First-principles data

formula & space group & system & theory & remark & E$_{surf}$ [J m-2] \\
\hline
PtMnGe & P-6m2 & (11-20) surface plane, 10.6 Å slab & LDA & doubtful: it includes the strain energy of another functional's geometry & 1.7 \\
CuPt$_2$ & Cmcm & (100) surface plane, 3.8 Å slab & r2SCAN & - & 2.0 \\